First-principles data

interface between Sn (100) and Sr-ended orthorhombic perovskite-type SrSnO3 (010) by r2SCAN+rVV10 (remark: this method failed a lab check: a work of adhesion's change between two substrates) => work of separation 0.600 J/m², work of adhesion (at most twice the metal's surface energy) 0.605 J/m², contact angle 89.0 degrees
film of BiTi8O7 (010) [Cmmm] on PdHg (110) [P4/mmm] by r2SCAN+rVV10 => work of separation 1.82 J/m², shortest distance across 2.72 Å, contact potential -1.31 eV